When BCY in C2/m is calculated with r2SCAN+rVV10, the energy above the lowest-energy combination of other phases is 31 meV/atom and the electronic DOS g(E$_F$) is 0.20 per eV per atom.

When Ba$_3$Cl$_2$O$_5$W in Imm2 is calculated with r2SCAN+rVV10, the energy above the lowest-energy combination of other phases is 62 meV/atom.

We ran DFT (r2SCAN) on AuMg$_6$Pb$_2$ in P$\bar{6}$2m and found that its energy above the lowest-energy combination of other phases is 13 meV/atom and its electronic DOS g(E$_F$) is 0.29 per eV per atom.

We ran r2SCAN+D4 on BrF$_5$Hg$_3$ in Cm and found that its energy above the lowest-energy combination of other phases is 47 meV/atom.

When AlCaH$_6$Na in F$\bar{4}$3m is calculated with DFT (r2SCAN), the energy above the lowest-energy combination of other phases is 20 meV/atom.

When Ba2NHI2 in P21/c is calculated with r2SCAN+rVV10, the energy above the lowest-energy combination of other phases is -44 meV/atom.

We ran r2SCAN+rVV10 on GaBr in P-3m1 and found that its energy above the lowest-energy combination of other phases is 175 meV/atom and its electronic DOS g(E$_F$) is 0.18 per eV per atom.

We ran r2SCAN+rVV10 on Na2AlBS4 in I-4 and found that its energy above the lowest-energy combination of other phases is 45 meV/atom.